[harmonic transition-state theory on r²SCAN+rVV10//rev-vdW-DF2] reaction Ir(EtCp)(chd)* → Ir(EtCp)* + chd* on Ir(211), chd: 1,3-cyclohexadiene (remark: the same calculation in rev-vdW-DF2 missed its lab check on barriers; an adsorbate's ring lies on the surface, and has nearly left its metal; no saddle was found on the path): log10(k_f/s⁻¹) at 200 °C = 5.7, log10(k_f/s⁻¹) at 300 °C = 7.2, log10(k_f/s⁻¹) at 400 °C = 8.3, 300 °C reverse rate constant per site at unit coverages, log10(k/s⁻¹) = -7.2
[harmonic transition-state theory on optB88-vdW//rev-vdW-DF2] Rh(hfac)(CO)2(ads) → Rh(CF3C(O)CC(CF3)O)(CO)2(ads) + H(ads) on Rh(111) bearing 15.9 Zn atoms per square nanometre, 1.57 nm² cell, hfac: hexafluoroacetylacetonate (remark: the same calculation in rev-vdW-DF2 missed its lab check on clean surfaces' barriers; the barrier may be too high, as the path starts above the reactants' lowest state; may be too fast, as any rise to the separated fragments isn't counted): log10(k_f/s⁻¹) at 200 °C = -12.3, log10(k_f/s⁻¹) at 300 °C = -7.6, log10(k_f/s⁻¹) at 400 °C = -4.3, base-10 logarithm of the reactive sticking coefficient at 300 °C = -15.9
[harmonic transition-state theory on optB88-vdW//rev-vdW-DF2] reaction Ni(dmap)* → Ni* + dmap* on Ni(111), dmap: 1-dimethylamino-2-propoxide (remark: the same calculation in rev-vdW-DF2 missed its lab check on barriers; no saddle, as the path falls straight to the products): log10(k_f/s⁻¹) at 200 °C = 5.9, log10(k_f/s⁻¹) at 300 °C = 6.9, log10(k_f/s⁻¹) at 400 °C = 7.6, 300 °C reverse rate constant per site at unit coverages, log10(k/s⁻¹) = 10.2
[harmonic transition-state theory on r²SCAN+rVV10//rev-vdW-DF2] *MoBr4 → *MoBr3 + *Br on Mo(110) predosed with oxygen to 10.7 atoms nm⁻², surface cell area 1.12 nm² (remark: the same calculation in rev-vdW-DF2 missed its lab check on clean surfaces' barriers; a bond is so stretched that an adsorbate may be little more than its pieces; the layer rearranges into a higher form than its reference, and a lower one may exist; it may split as it lands; the layer has a lower arrangement that the search missed; may be too fast, as any rise to the separated fragments isn't counted): log10(k_f/s⁻¹) at 200 °C = 11.7, log10(k_f/s⁻¹) at 300 °C = 11.9, log10(k_f/s⁻¹) at 400 °C = 12.0